Simulation summary

Task: estimate the r²SCAN result for Pt2Ni3Cu5 (P-6m2) (remark: doubtful: the cells may be in different spin or electronic states, so their differences needn't come from the stated change).
Answer: density of states within about 0.4 eV of the Fermi level 0.934 states/eV per atom

Task: estimate the r²SCAN result for the neutral point defect P_{Mo} in MoP2V (P-3m1) (supercell size: 36 atoms).
Answer: mean outward shift of the defect site's first shell of neighbours 0.009 Å and largest shift of a host atom 0.104 Å

Q: What does GGA-PBEsol give for Ir substituting for Al in FeAl (Pm-3m) (1 in 16)?
A: The lattice constant a is 2.848 Å, the mean distance from the doped site to its 8 nearest neighbours is 2.471 Å and the change in volume per atom is 0.283 %.

Q: What does r²SCAN give for a neutral Sn-on-Te antisite (next to 2 Hg, 1 Pb and 3 Sn) in Pb2Sn3HgTe6 (P-1) (36-atom cell)?
A: The density of states within about 0.4 eV of the Fermi level is 0.271 states/eV per atom.

Task: estimate the GGA-PBEsol result for the (110) AuTiZr2 surface (P4/mmm) (thickness t = 8.8 Å).
Answer: surface energy 1.74 J/m²

Q: What does r²SCAN give for the point defect Na_{W} in Al5W (P6322) (1-in-8 replacement)?
A: The lattice constant a is 4.888 Å, the lattice constant c is 8.918 Å, the mean distance from the doped site to its 12 nearest neighbours is 2.867 Å and the change in volume per atom is 1.761 %.

Task: estimate the GGA-PBEsol result for the (11-20) GaSrZn surface (P63/mmc) (thickness t = 9.1 Å).
Answer: work function 3.44 eV

Q: What does r2SCAN+SOC give for the point defect Ge_{Ga} in TlSe-type GaInTe2 (1-in-8 replacement) (remark: doubtful: it includes the strain energy of another functional's geometry)?
A: The substitution energy is 1.21 eV.